{"compound": "MgPtAgZn", "space_group": "F-43m, No. 216", "method": "r²SCAN", "ΔHf [eV atom⁻¹]": -0.5}
{"compound": "NaEuPS4", "space_group": "P21/m, No. 11", "method": "r²SCAN", "ΔHf [eV atom⁻¹]": -1.3}
{"compound": "MgIrZn", "space_group": "Imma", "method": "r²SCAN", "ΔHf [eV atom⁻¹]": -0.4}
{"compound": "W3TeO12", "space_group": "P1, No. 1", "method": "r²SCAN", "ΔHf [eV atom⁻¹]": -2.0}
{"compound": "NiSbTe3", "space_group": "C2/m, No. 12", "method": "r2SCAN+rVV10", "ΔHf [eV atom⁻¹]": -0.1}
{"compound": "LiPb2InI6", "space_group": "R3, No. 146", "method": "r2SCAN+rVV10", "ΔHf [eV atom⁻¹]": -0.8}
{"compound": "C9H7N5", "space_group": "P-1, No. 2", "method": "r2SCAN+rVV10", "ΔHf [eV atom⁻¹]": 0.1}
{"compound": "Mg2Ag6Sn", "space_group": "C2/m", "method": "r²SCAN", "ΔHf [eV atom⁻¹]": -0.1}
{"compound": "K4GdNp3O12", "space_group": "Im-3m, No. 229", "method": "r²SCAN", "ΔHf [eV atom⁻¹]": -3.0}
{"compound": "Na2CeUCl8", "space_group": "P2/m", "method": "r2SCAN+U", "ΔHf [eV atom⁻¹]": -2.3}
{"compound": "Ta4In", "space_group": "C2/m, No. 12", "method": "r²SCAN", "ΔHf [eV atom⁻¹]": 0.0}
{"compound": "LiRhP2O7", "space_group": "P21", "method": "r²SCAN", "ΔHf [eV atom⁻¹]": -2.1}
{"compound": "CoPd6Au", "space_group": "P4/mmm, No. 123", "method": "r²SCAN", "ΔHf [eV atom⁻¹]": 0.0}
{"compound": "Ag2ZnAl", "space_group": "Pmm2, No. 25", "method": "r²SCAN", "ΔHf [eV atom⁻¹]": 0.0}
{"compound": "TiPtCu2", "space_group": "P21/m, No. 11", "method": "r²SCAN", "ΔHf [eV atom⁻¹]": -0.5}
{"compound": "La2Rh4As3P", "space_group": "P-4m2, No. 115", "method": "r²SCAN", "ΔHf [eV atom⁻¹]": -1.1}
{"compound": "La3OsO8", "space_group": "P-1, No. 2", "method": "r²SCAN", "ΔHf [eV atom⁻¹]": -2.8}
{"compound": "GeF3", "space_group": "R-3", "method": "r²SCAN", "ΔHf [eV atom⁻¹]": -2.4}
{"compound": "Sr2AgAl3Ge4", "space_group": "P-4m2", "method": "r²SCAN", "ΔHf [eV atom⁻¹]": -0.4}
{"compound": "C10H6Cd2O10", "space_group": "C2/c, No. 15", "method": "r2SCAN+rVV10", "ΔHf [eV atom⁻¹]": -0.8}
{"compound": "C8H14Cl2N2O2Pd", "space_group": "P-1, No. 2", "method": "r2SCAN+rVV10", "ΔHf [eV atom⁻¹]": -0.3}
{"compound": "Zr2NbZn", "space_group": "P4/mmm, No. 123", "method": "r²SCAN", "ΔHf [eV atom⁻¹]": -0.1}
{"compound": "HfV4B2", "space_group": "Cmmm, No. 65", "method": "r²SCAN", "ΔHf [eV atom⁻¹]": -0.5}
{"compound": "Y2Ni3RuGe4", "space_group": "P-4m2, No. 115", "method": "r²SCAN", "ΔHf [eV atom⁻¹]": -0.7}